Calculated properties

- fluorinated m-ZrO2(001), with 7.5 bridging F per nm², after adsorbing 0.9 HF per nm², 1.07 nm² supercell: r²SCAN+rVV10 shift of the vacuum level from the unmodified surface (against the potential deep in the slab) 0.05 eV
- BaO with the sodium chloride structure, stress-free, space group Fm-3m, pseudocubic axes a ≤ b ≤ c: r²SCAN+rVV10 lattice constant a 5.521 Å, lattice constant b 5.521 Å, lattice constant c 5.521 Å, volume per formula unit 42.08 Å³
- clean Cu(111), reaction [C2H5O]* + RuCp2 → C5H5* + [C2H5O]Ru(C5H5) (RuCp2 = bis(cyclopentadienyl)ruthenium) at a full inhibitor layer of ethanol (bound by EtOH → C2H5O* + ½ H2; 4.7 per nm²), less one molecule per cell,, 1.48 nm² periodic slab, gas held at 10 Pa: transition-state theory on rev-vdW-DF2//r²SCAN+rVV10 (remark: not checked against measurements; a lower path may exist; an inhibitor lifts off the surface, over an unknown barrier; from a constrained structure, not a true saddle; the true top may be higher; with estimated vibrations) log10 of the rate constant of the reaction from the adsorbed state in s⁻¹ (250 °C) -12.8
- an isolated pair of neutral Sr and Sb atoms, lowest electronic state found, relative to the separate atoms: scalar-relativistic PBE0 (remark: not checked against measurements) interaction energy (0.3 Å apart) 11326.8 eV, interaction energy (0.35 Å apart) 7771.8 eV, interaction energy (0.4 Å apart) 5378.7 eV, interaction energy (0.45 Å apart) 3818.0 eV, interaction energy (0.5 Å apart) 2807.2 eV, interaction energy (0.6 Å apart) 1628.4 eV
- attack of HF(aq) that breaks the Si–N bond of Si(NHSiH3)3-NH2 (a cluster representing silicon nitride), 3 added explicit waters, c(etchant) = 1 mol/L, along the associative path: ωB97M-V/C-PCM//B3LYP-D4 (remark: this method missed its lab check; the change with temperature is unreliable; ωB97M-V's Si-N barriers are far below those from measured etch rates) log10 of the Eyring rate per bond in s⁻¹ (80 °C, 1 mol/L of etchant) 7.7
- amorphous mixed oxide of indium, gallium and zinc in the atomic proportions 2:1:2, O atom (bonded to 1 In, 1 Ga and 1 Zn; 2.68 Å from the defect) at interstitial H (charge -1; as H on metal; nearest metals In at 1.8 Å, In at 2.0 Å, In at 3.0 Å, Ga at 3.0 Å and Zn at 3.2 Å): r2SCAN meta-GGA (remark: not checked against measurements; a learned potential made the glass; usually not the lowest form at this charge; without the cell's charged background, about 0.2 eV higher per unit of positive charge; with the core hole its sign may differ) initial-state O 1s binding-energy shift (relative to its element's mean in the defect-free film) -0.57 eV, initial-state O 1s binding-energy shift (relative to the same atom without the defect) -0.07 eV
- the reaction CHCHO* → C2H2* + O* on Rh(211): harmonic transition-state theory on optB88-vdW//rev-vdW-DF2 (remark: the same calculation in rev-vdW-DF2 missed its lab check on barriers) log10 of the forward rate constant in s⁻¹ (200 °C) 5.0, log10 of the forward rate constant in s⁻¹ (300 °C) 6.3, log10 of the forward rate constant in s⁻¹ (400 °C) 7.2, log10 of the backward rate constant in s⁻¹ (300 °C, per site at unit coverages) 2.3
- clean Ru(0001), reaction [C2H5O]* + MoO2Cl2 → Cl* + [C2H5O]MoO2Cl* at a full inhibitor layer of ethanol (bound by EtOH → C2H5O* + ½ H2; 5.7 per nm²), less one molecule per cell,, surface cell area 1.57 nm²: r²SCAN+rVV10 (remark: not checked against measurements) reaction energy (from the separated reactants to the adsorbed products) -2.55 eV, reaction energy (from the separated reactants to the separated products) -0.35 eV
- an adatom of Hf on free-standing monolayer 2H-MoS2: rev-vdW-DF2 (remark: a further charge may be stable) most stable charge with Fermi level in mid gap 0.00 e
- amorphous mixed oxide of indium, gallium and zinc in the atomic proportions 1:3:6, O atom (neighbours Zn at 1.91 Å (which has 3 O), Ga at 1.93 Å (4 O), Zn at 1.99 Å (4 O), Zn at 2.17 Å (4 O); 2.67 Å from the defect) at an O vacancy (charge 0; the missing O was bonded to 1 Ga and 3 Zn; nearest metals Zn at 1.5 Å, Ga at 1.5 Å, Zn at 2.0 Å, Zn at 2.3 Å and Zn at 3.4 Å), convolved with a 1 eV broadening function, energies calibrated on the observed peak of ZnO: r²SCAN with a full core hole (remark: such values missed their lab check; a learned potential made the glass) onset of the O K-edge absorption (where the cross-section reaches 0.25 Mb) 532.11 eV, centroid of the O K-edge absorption (over 528 to 548 eV) 538.61 eV, peak energy of the O K-edge absorption (1st of 4 peaks) 533.4 eV, peak energy of the O K-edge absorption (2nd of 4 peaks) 535.6 eV, peak energy of the O K-edge absorption (3rd of 4 peaks) 537.2 eV, peak energy of the O K-edge absorption (4th of 4 peaks) 541.5 eV
- alpha-aluminum oxide (space group No. 167), Ca_{Al} defect, lowest-energy structure taken separately for each charge: HSE06 hybrid DFT (remark: not checked against measurements) transition level above valence band (0/-1) 0.99 eV, pressure coefficient of the transition level's height above the valence band (0/-1) -1 meV/GPa, pressure coefficient of the transition level's depth below the conduction band (0/-1) 52 meV/GPa
- 4H-SiC (space group P63mc), Os on Si's site, on the quasi-cubic site of Si, net spin 2 μB at charge +2 and 1 μB at charge +1: HSE06 hybrid DFT mass-weighted displacement ΔQ between the charge states (+2/+1) 0.53 amu^½ Å, largest displacement of an atom between the charge states (+2/+1) 0.04 Å